PBE gives α-TeVO4 a magnetic moment of 0.17 μB/atom.
LDA gives NaBrF (I4/mmm, tetragonal) a computed band gap of 0.54 eV.